Simulation summary

Within r2SCAN+rVV10//rev-vdW-DF2, CH2CO* → CH2C* + O* on Ru(0001) (remark: not checked against measurements) is found to have a reaction energy E_rxn, non-interacting separate adsorbates of -1.22 eV.
Within transition-state theory on r2SCAN+rVV10, the reaction O-[C4H12NSi]* + Ta(NMe2)5 → O-Ta(NMe2)4* + [C4H12NSi]NMe2 (Ta(NMe2)5 = pentakis(dimethylamido)tantalum) at a full inhibitor layer of bis(dimethylamino)dimethylsilane (bound by SiMe2(NMe2)2 + H* → SiC4H12N* + C2H7N; 0.7 per nm²) on methylated amorphous SiO2 (a model of SiOCH), with 2.8 Si-CH3 and 1.4 OH per nm² (1.45 nm² cell, gas at 10 Pa) (remark: not checked against measurements; a higher saddle may lie on the way; from a constrained structure, not a true saddle; one patch of a glass that a learned potential made; the slab may have a lower form; with estimated vibrations) is found to have a log10 of the net rate per site in s⁻¹ at 150 °C, ignoring competing reactions of -30.4, a log10 of the net rate per site in s⁻¹ at 250 °C, ignoring competing reactions of -25.0 and a log10 of the net rate per site in s⁻¹ at 350 °C, ignoring competing reactions of -21.2.
Within r2SCAN with semicore states, an O atom (bonded to 1 In, 1 Ga and 1 Zn at 1.82 to 2.15 Å) in low-density amorphous InGaZnO4 (5.53 g/cm³) (sample 1, generated by quenching, no defect introduced) (remark: such values missed their lab check; a learned potential made the glass) is found to have an oxygen-17 quadrupolar coupling C_Q of 5.11 MHz.
Within ωB97X-D3(BJ), the reactant-side complex (gas-phase ligand exchange, Ta(CH3)3Cl2 + AlH3 → TaH(CH3)2Cl2 + AlH2(CH3)) (multiplicity: singlet) is found to have a separation of the aluminum and carbon atoms between which the reaction forms a bond of 3.44 angstrom and a Mayer bond order for the aluminum–carbon bond established in the course of the reaction of 0.00.
Within HSE06 hybrid DFT, S_Si-O_i in diamond cubic elemental silicon (charge +1, spin 1/2, about C1 symmetry, nucleus: Si with 4 Si at 2.35 to 2.36 Å, 5.75 Å from the atom with the most spin) (remark: the isotropic part lacks core polarization) is found to have a smallest-magnitude principal value of the ²⁹Si hyperfine tensor of -25.6 MHz, a ²⁹Si A-tensor principal component of second-largest magnitude of -26.1 MHz and a silicon-29 hyperfine interaction along the principal axis of strongest coupling of -31.7 MHz.
Within HSE06-D3//r2SCAN+rVV10, WF6 adsorbed on amorphous HfO2 with 6.7 F per nm² (molecularly adsorbed at 0.84 per nm²) (remark: not checked against measurements; one small patch, and a learned potential made the glass; the surface is metastable, as it has a lower form; a bond of the surface opens) is found to have an adsorption energy, defined as E(adsorbate/surface) − E(surface) − E(free adsorbate) of -1.45 eV.
the reaction RhCp(CO)* → Rh(CO)* + (Cp)* on Rh(211) was studied in rev-vdW-DF2 (remark: the saddle has no imaginary mode on a rigid slab), where its length of the breaking Rh-C bond in the transition state equals 2.30 angstrom, its transition-state net Bader charge of the adsorbate equals -0.36 e and its ZPE(TS) − ZPE(reactant state) equals -0.09 eV.
The jump of one solute Ti atom into a neighboring Mo vacancy in molybdenum [Im-3m, no. 229] (jump vector (0.5, 0.5, 0.5) in fractional coordinates, jump length 2.73 Å) was studied in r2SCAN + a wind-force scattering model (remark: this method missed its lab check; its sign is often wrong in transition metals), where its electromigration wind-force coefficient K, Z*_wind × ρ, with j parallel to the jump vector (negative = force in the direction of electron flow) equals 61 uOhm cm.
perovskite SrTiO3 with 1 Al for Ti and 1 interstitial H in 4 formula units (lowest arrangement found, stress-free, space group P1, pseudocubic axes a ≤ b ≤ c, single domain at 0 K and fixed strain) was studied in DFT-LDA (remark: the same calculation in r2SCAN+rVV10 missed its lab check; the cell is polar, so this may be a frozen ferroelectric's response; omits the quantum motion that keeps real SrTiO3 non-polar), where its large-signal permittivity along b over ±1 MV/cm equals 108, its polarisation response to a 1 MV/cm field along b, in the less polarisable sense equals 8.90 μC cm⁻², its dielectric energy density at 1 MV/cm applied in the less easily polarised sense of the b axis equals 3.55 J/cm³, its induced polarization ΔP at E = 1 MV/cm in the more polarizable sense of b equals 10.01 μC cm⁻² and its ESD at 1 MV/cm along b (softer bias polarity) equals 3.95 J/cm³.
The reaction Si-O + H2O → Si-OH + H-O of one molecule with one Si-O bond in vitreous HfSiO4 (at one Si–O–Si linkage of 130°, 1.68 Å breaking bond selected for a low-energy final state, target Si bonded to 4 O, leaving O to 2 Si) was studied in PBE0-D3(BJ) on r2SCAN+rVV10 geometries (remark: the same calculation in r2SCAN+rVV10 missed its lab check on reaction energies; a learned potential made the glass; other bonds change too; the search is unsure in glasses with a metal), where its reaction energy ΔE referenced to the isolated molecule and the bare glass, negative if favorable equals -0.96 eV.
gaseous AsH2I (name: iodoarsine) was studied in ωB97M-V//ωB97X-D3(BJ) (remark: not checked against measurements; the ion may have a lower form), where its adiabatic IP equals 9.32 eV.
the dissociation of adsorbed SiCl3I into adsorbed SiCl3 and adsorbed I on the Si-terminated (021) surface of C49-TiSi2 (indexed with a < c < b) was studied in rev-vdW-DF2, where its length of the breaking Si-I bond in the transition state equals 2.78 angstrom, its magnitude of the TS imaginary frequency with the slab atoms held fixed equals 57 cm⁻¹, its transition-state net Bader charge of the adsorbate equals -0.36 e and its ZPE(TS) − ZPE(reactant state) equals -0.03 eV.